First-principles data

AlIrLu in P6̄2m, hexagonal was studied in DFT (PBEsol), where its near-Fermi-level density of states (DOS, window half-width ≈ 0.2 eV) equals 0.602 states/eV per atom.

AgSiZr in I4/mmm, tetragonal was studied in r2SCAN meta-GGA, where its near-Fermi-level density of states (DOS, window half-width ≈ 0.2 eV) equals 0.260 states/eV per atom.